Calculated properties

(100)-oriented Al₂Cu₈Ga surface (P1̄), 3.5 Å thick film; DFT-HSE06; near-Fermi-level density of states (DOS, window half-width ≈ 0.2 eV): 0.284 states/eV per atom
(001)-oriented manganese fluorotitanate surface (Fm3̄m), 11.9 Å thick film; DFT-HSE06; mean NN distance: 1.886 Å; height difference between the highest and lowest nuclei in the film: 11.66 Å; shortest interatomic distance: 1.758 Å
GaMgPd₂Sr (I4̄m2); PET-OMat-S (machine-learned potential); lowest zone-center optical phonon frequency (negative if imaginary): 89.74 cm⁻¹
wolframite-type indium orthovanadate (P2/c), calcium atom occupying an indium lattice site, site fraction 1/4; DFT-r2SCAN; total spin moment ms of the cell: 1 Bohr magnetons; largest local magnetic moment (spin contribution): 0.234 Bohr magnetons